| crystal | system | theory | remark | ¹¹⁵In quadrupolar coupling constant C_Q [MHz] | quadrupole asymmetry parameter η |
|---|---|---|---|---|---|
| InGaZnO4 (amorphous, low density, 5.53 g/cm³) | In atom (with a share of the trapped electrons; neighbours O at 2.04, 2.10, 2.29 and 2.37 Å; nearest metal Ga at 2.59 Å; 1.54 Å from the defect) at an O vacancy (charge 0; the missing O was bonded to 3 In and 1 Ga; nearest metals In at 1.5 Å, Ga at 1.8 Å, In at 2.6 Å, In at 2.7 Å and Ga at 3.2 Å) | r²SCAN | such values missed their lab check, which had only other elements; a learned potential made the glass; includes a lasting rearrangement of the glass | 219 | 0.78 |